Task: estimate the DFT-HSE06 result for a vacancy of Si next to interstitial H in diamond cubic Si (Fd-3m) (in its lowest form at each charge) (remark: the spin is unsure; a charge isn't stable at this strain).
Answer: strain-induced change in formation energy of the defect in charge state -1 with the Fermi level at the valence band maximum, most favourable orientation, (001) biaxial strain of -2% -332 meV